{"formula": "rosiaite-type calcium metaantimonate", "case": "uniaxial [1-100] strain of +1.5%", "xc": "DFT-PBEsol", "average transverse strain [%]": -0.530}
{"formula": "delafossite CuInO2", "sg": "R-3m", "case": "-3% uniaxial strain along [0001]", "xc": "DFT-PBE", "average transverse strain [%]": 1.290}